{"formula": "ScCu4ZnAl2", "sg": "P4/mmm", "case": "on the lattice of TiCu4ZnAl2", "xc": "r2SCAN+SOC", "electronic density of states near the Fermi level (within about 0.2 eV) [states/eV per atom]": 0.342}
{"formula": "Rh6CuNiAl4", "sg": "I4/mmm", "case": "-0.75% biaxial strain in the (100) plane", "xc": "r2SCAN", "minimum optical phonon frequency ω_min at the Γ point (imaginary modes negative) [cm⁻¹]": 90.20}